1. (001) monoclinic platinum gallium sulfide PtGaS surface (space group P2<sub>1</sub>), t<sub>film</sub> = 8.4 Å: HISS (remark: doubtful) work function φ 5.14 eV
2. tetragonal PtPd<sub>9</sub>Bi<sub>2</sub> intermetallic (space group P4/mmm), Bi<sub>i</sub><sup>0</sup>, calculated in a cell of 24 atoms: r2SCAN density of states within about 0.4 eV of the Fermi energy 0.713 states/eV per atom
3. monoclinic In<sub>3</sub>Ga<sub>3</sub>S<sub>2</sub>Te<sub>4</sub> (space group Cm), free-standing 2D crystal, 1 ML: HSE06+D3 electron affinity χ 3.74 eV
4. monoclinic In<sub>2</sub>Ga<sub>13</sub>Al<sub>9</sub>N<sub>15</sub>P<sub>9</sub> (space group Cm), dopant pair: middle: r2SCAN+SOC (remark: doubtful: it includes the strain energy of another functional's geometry) pair interaction energy E<sub>int</sub> (negative values indicate attraction) -1.575 eV
5. triclinic Mg<sub>4</sub>Pd<sub>5</sub>Au<sub>4</sub> intermetallic (space group P-1), In<sub>Pd</sub> (next to 3 Au, 5 Mg and 4 Pd), sublattice concentration 1/10: HSE06 density of states within about 0.4 eV of the Fermi energy 0.260 states/eV per atom
6. rhombohedral La<sub>8</sub>As<sub>3</sub>PSe<sub>4</sub> (space group R-3m): r2SCAN+D4+SOC density of states within about 0.4 eV of the Fermi energy 0.421 states/eV per atom
7. Hf3AuCu2Zn3 (space group P31m), Ta substituting for Hf, 1 in 9: r2SCAN+D3(BJ) density of states within about 0.4 eV of the Fermi energy 0.514 states/eV per atom
8. (001) orthorhombic yttrium aluminum selenide Y<sub>3</sub>AlSe<sub>2</sub> surface (space group Immm), t<sub>film</sub> = 19.0 Å: LDA work function φ 3.08 eV
9. trigonal PtAg intermetallic (space group P-3m1), (10-11) slab, t<sub>film</sub> = 9.3 Å: LDA (remark: doubtful: it includes the strain energy of another functional's geometry) surface energy 2.06 J/m^2
10. trigonal cesium lithium chromium bromide Cs<sub>2</sub>LiCrBr<sub>6</sub> (space group P-3m1): HSE06 highest spin magnetic moment among all atomic sites 2.968 μ_B
11. hexagonal scandium manganese germanide Sc<sub>2</sub>Mn<sub>3</sub>Ge (space group P6<sub>3</sub>/mmc): HSE06 calculated energy gap 0.00 eV
12. hexagonal Mg<sub>2</sub>RuGa intermetallic (space group P6<sub>3</sub>/mmc): r2SCAN density of states within about 0.4 eV of the Fermi energy 0.508 states/eV per atom
13. (010) orthorhombic LuB<sub>2</sub>C surface (space group Pbam), t<sub>film</sub> = 13.5 Å: HISS work function φ 3.68 eV
14. CaFeSn3 (space group I4mm), neutral Sn vacancy (2-fold site), 25-atom cell, from the pure elements: SevenNet-l3i5 (machine-learned potential) E<sub>f</sub> 0.63 eV
15. trigonal zirconium titanium niobium nitride Zr<sub>2</sub>Ti<sub>3</sub>NbN<sub>6</sub> (space group P3m1), Nb<sub>Ti</sub><sup>0</sup> (site 3 of 3), calculated in a cell of 48 atoms: r2SCAN (remark: doubtful: the cells may differ in a second way, such as a distortion that only some of them made, so their differences needn't come from the stated change) maximum host-atom displacement Δr<sub>max</sub> 0.126 Å
16. Rh2O3(II)-type Al<sub>2</sub>O<sub>3</sub>, Zn<sub>Al</sub>, sublattice concentration 1/16: PBEsol (remark: doubtful: the cell isn't fully relaxed) total magnetization of the cell 1 μ_B, highest spin magnetic moment among all atomic sites 0.158 μ_B
17. CdSiP<sub>2</sub> chalcopyrite, Br<sub>P</sub>, sublattice concentration 1/16: DD-RSH-CAM calculated largest spacing between adjacent energy levels near the Fermi level 1.119 eV, calculated energy separation between the highest filled and lowest empty states 0.793 eV; vs experimental value: undoped CdSiP2 (chalcopyrite, I-42d): band gap 2.1 eV (77 K, pseudodirect)
18. triclinic rubidium manganese oxide Rb<sub>2</sub>Mn<sub>3</sub>O<sub>4</sub> (space group P-1), Fe<sub>Mn</sub> (site 2 of 2), sublattice concentration 1/12: HSE06 (remark: not the ground state) unit-cell edge length a 6.001 Å, b lattice parameter 6.668 Å, length of lattice vector c 8.513 Å, average bond length at the dopant site (4 nearest neighbors) 2.033 Å, relative change in volume per atom -0.627 %
19. TiTaCo2Ni4 (space group Pmm2): PBEsol calculated density 10.42 g/cm³, mean nearest-neighbour distance 2.522 Å, mean bond length at the Ni site for 12-fold coordination 2.544 Å
20. trigonal GaTeSiAs (space group P3m1): vdW-DF-C09 reciprocal of the direction-averaged inverse hole effective mass 0.185 m0
21. CsCl-type CoSi (space group Pm-3m), Au substituting for Co, 1 in 16: N12 density of states within about 0.4 eV of the Fermi energy 0.769 states/eV per atom, spin polarization near the Fermi level -22.22 %, total magnetization of the cell 5.061 μ_B, highest spin magnetic moment among all atomic sites 0.515 μ_B
22. Sc2CrH6 (space group Fm-3m), (111) surface, 11.2 Å film: PBEsol E<sub>vac</sub> − E<sub>VBM</sub> 3.08 eV
23. monoclinic barium nickel phosphide BaNi<sub>3</sub>P<sub>2</sub> (space group C2/m): PBEsol (remark: without LO-TO splitting) highest Γ-point phonon frequency 402 cm⁻¹
24. orthorhombic V<sub>5</sub>Au intermetallic (space group Cmmm), v<sub>Au</sub><sup>0</sup>, calculated in a cell of 24 atoms: HSE12s density of states within about 0.4 eV of the Fermi energy 0.775 states/eV per atom